Calculated properties

compound  space group  case  theory  result
Hf2AgCu  P4mm  Ni substituting for Ag, 1 in 8  optB88-vdW  density of states within about 0.4 eV of the Fermi energy 0.527 states/eV per atom
SrMnP  #129  chromium at the manganese position (CrMn), 1 in 8  r²SCAN+rVV10  density of states within about 0.4 eV of the Fermi energy 0.521 states/eV per atom; spin polarisation near the Fermi level -29.10 %; total magnetic moment per cell 16.39 Bohr magnetons; maximum spin magnetic moment on a single atom 2.471 Bohr magnetons